Computed values

We ran MS0 on HgZn2Se2Te(11-20) [P3m1] (8.4 Å film) and found that its E_vac − E_CBM is 4.15 eV.
When Cd2P3I [C2/c] is calculated with DFT-HSE06, the shortest interatomic contact is 2.188 Å.
We ran DFT-r2SCAN on Pu2TaRh9(0001) [P-3m1] (6.8 Å film) and found that its mean nearest-neighbour (NN) spacing is 2.695 Å, its film thickness measured between the outermost atomic centers is 4.807 Å and its shortest interatomic contact is 2.665 Å.
When LuPb2(110) [I4/mmm] (10.9 Å film) is calculated with DFT-PBEsol, the theoretical energy band gap is 0.00 eV.